Calculated properties

Experiment gives K2CdSnS4 (monoclinic) a density of 3.209 g/cm³ (calculated from lattice parameters, X-ray). We ran r2SCAN on K2CdSnS4 (space group No. 82) and found that its volumetric mass density is 3.15 g/cc, its formation energy with respect to competing phases is 14 meV per atom and its atomisation energy per atom is 3.25 eV per atom.
When KLi2In3As4 (space group I-4m2) is calculated with r2SCAN, the average volume per atom is 25.5 A^3/atom.
We ran HSE06 on NaPbSbS3 (space group No. 8) and found that its calculated minimum direct energy gap is 1.56 eV.
When NaAuF4 (space group P4/mbm) is calculated with r2SCAN, the calculated band gap volume deformation potential is 1.38 eV, the band gap pressure coefficient is -37.8 meV per GPa and the calculated derivative of the smallest direct bandgap with respect to ln V is 1.29 eV.
We ran r2SCAN on NiAs-type NiPo and found that its average volume per atom is 20.2 A^3/atom.
We ran HSE06 on Fr4CdP2 (space group No. 194) and found that its calculated energy gap is 0.73 eV.
We ran HSE06 on RbAlMo2O8 (space group No. 164) and found that its calculated minimum direct energy gap is 5.42 eV.
We ran r2SCAN on PaHfMo2 (space group No. 225) and found that its calculated energy gap is 0.00 eV.